| Formula | Symmetry | Method | Heat of formation [eV per atom] |
|---|---|---|---|
| Er2Zr3Sn4 | P21/c | r2SCAN | -0.74 |
| Ca2Zn3Ga intermetallic | Cm | r2SCAN | -0.41 |